Computed values

Task: estimate the PBEsol result for the (11-20) surface of Pb3C2Ge (P3m1) (3.9 Å film).
Answer: surface energy 0.38 J/m²

Task: estimate the PBEsol result for a (11-20)-oriented ordered In₀.₄Ga₀.₄Al₀.₂P surface (R3m, #160) (4.0 Å thin film).
Answer: surface energy 0.62 J/m²

Task: estimate the PBEsol result for a (010)-oriented FeNiB surface (Ima2, #46) (5.0 Å thin film).
Answer: surface energy 3.24 J/m²

Task: estimate the LDA result for a (010)-oriented SiO₂ surface (Cc, #9) (8.8 Å thin film) (remark: doubtful: it includes the strain energy of another functional's geometry).
Answer: surface energy 1.93 J/m²
Experiment gives SiO2 (phase not stated) a mean surface energy of 0.287 J/m².

Task: estimate the r2SCAN result for the (111) surface of cubic K2PtBr6 (Fm-3m) (6.1 Å film).
Answer: surface energy 0.08 J/m²

Q: What does revTPSS give for a (0001)-oriented α-quartz BeF₂ surface (10.6 Å thin film) (remark: doubtful: it includes the strain energy of another functional's geometry)?
A: The surface energy is 0.88 J/m².

Q: What does PBE+D3 give for the (100) surface of AgCuAs2S2 (Pmn21) (7.8 Å film) (remark: doubtful: it includes the strain energy of another functional's geometry)?
A: The surface energy is 0.59 J/m².

Q: What does LDA give for the (010) surface of WSiGe (Pmmn) (12.1 Å film) (remark: doubtful: it includes the strain energy of another functional's geometry)?
A: The surface energy is 2.29 J/m².

Q: What does PW91 give for a (010)-oriented Ta₂S₅ surface (Pmmn, #59) (21.9 Å thin film) (remark: doubtful: it includes the strain energy of another functional's geometry)?
A: The surface energy is 0.48 J/m².

Task: estimate the r2SCAN result for a (11-20)-oriented ordered Sc₀.₅Al₀.₅N surface (P3m1, #156) (6.7 Å thin film).
Answer: surface energy 1.58 J/m²

Q: What does PBE+D3 give for a (010)-oriented ordered Mg₀.₅Zn₀.₅O surface (Cm, #8) (4.9 Å thin film) (remark: doubtful: it includes the strain energy of another functional's geometry)?
A: The surface energy is 1.51 J/m².

Task: estimate the LDA result for a (100)-oriented Li₂LuCl₅ surface (I4/m, #87) (8.1 Å thin film).
Answer: surface energy 0.50 J/m²

Task: estimate the PBE result for a (100)-oriented η2-AlCu surface (15.9 Å thin film).
Answer: surface energy 1.50 J/m²

Q: What does PW91 give for a (010)-oriented ordered In₀.₅Ga₀.₅As₀.₅P₀.₅ surface (Pmc2₁, #26) (14.3 Å thin film) (remark: doubtful: it includes the strain energy of another functional's geometry)?
A: The surface energy is 0.48 J/m².

Task: estimate the r2SCAN+D3(BJ) result for the (110) surface of rock-salt MgS (Fm-3m) (11.0 Å film) (remark: doubtful: it includes the strain energy of another functional's geometry).
Answer: surface energy 1.24 J/m²

Task: estimate the PBEsol result for the (010) surface of Ta2WCN2 (Amm2) (4.6 Å film) (remark: doubtful: it includes the strain energy of another functional's geometry).
Answer: surface energy 3.56 J/m²

Task: estimate the SCC-DFTB (tight binding) result for the (110) surface of Ag (Fm-3m) (5.7 Å film).
Answer: surface energy 1.19 J/m²
As measured, Ag (Fm-3m) has a mean surface energy of 1.14 J/m² (crystal-vapor).

Task: estimate the PBEsol result for a (010)-oriented Mn₂Fe₂Co surface (Cm, #8) (3.6 Å thin film) (remark: doubtful).
Answer: surface energy 3.21 J/m²

Task: estimate the PBEsol result for a (11-20)-oriented ordered In₀.₅Ga₀.₅N surface (P3m1, #156) (6.7 Å thin film).
Answer: surface energy 1.40 J/m²

Q: What does PBE give for the (10-11) surface of Li6TeO6 (R-3) (10.0 Å film)?
A: The surface energy is 0.47 J/m².

Q: What does r2SCAN give for a (110)-oriented ZrTi₂N₂O surface (I4mm, #107) (4.4 Å thin film)?
A: The surface energy is 1.27 J/m².

Q: What does MACE-MPA-0 (machine-learned potential) give for a (001)-oriented MoCo₂B₄ surface (Immm, #71) (6.2 Å thin film)?
A: The surface energy is 2.46 J/m².

Q: What does PET-OMat-S (machine-learned potential) give for a (0001)-oriented hexagonal close-packed Zn surface (9.8 Å thin film)?
A: The surface energy is 0.39 J/m².
Measurements on the (0001) surface of Zn (P63/mmc) find a surface energy of 0.575 J/m² (hcp, single crystal, (0001) face, cleavage).

Task: estimate the PBE result for the (110) surface of B2 NiMn (Pm-3m) (10.1 Å film) (remark: doubtful: it includes the strain energy of another functional's geometry).
Answer: surface energy 1.71 J/m²

Q: What does SevenNet-l3i5 (machine-learned potential) give for a (11-20)-oriented WSiC₂ surface (P6₃mc, #186) (4.7 Å thin film)?
A: The surface energy is 2.71 J/m².

Task: estimate the PBEsol result for the (100) surface of Mg5ZnO6 (C2/m) (12.7 Å film).
Answer: surface energy 0.98 J/m²

Task: estimate the PBEsol result for a (101)-oriented θ-Al₂Cu surface (9.4 Å thin film).
Answer: surface energy 1.32 J/m²

Task: estimate the PBE result for a (001)-oriented rock-salt AgCl surface (Fm-3m, #225) (11.2 Å thin film).
Answer: surface energy 0.12 J/m²

Q: What does MACE-MPA-0 (machine-learned potential) give for a (100)-oriented ordered W₀.₅Mo₀.₅ surface (C2/m, #12) (13.3 Å thin film)?
A: The surface energy is 3.04 J/m².

Task: estimate the PET-OMat-S (machine-learned potential) result for a (100)-oriented LaIr₂As₂ surface (P4/nmm, #129) (8.7 Å thin film).
Answer: surface energy 0.84 J/m²

Task: estimate the PBE result for a (11-20)-oriented wurtzite CdS surface (P6₃mc, #186) (6.2 Å thin film) (remark: doubtful: it includes the strain energy of another functional's geometry).
Answer: surface energy 0.35 J/m²

Task: estimate the LDA result for a (001)-oriented MnS₂ surface (Pa-3, #205) (11.0 Å thin film) (remark: doubtful: it includes the strain energy of another functional's geometry).
Answer: surface energy 1.54 J/m²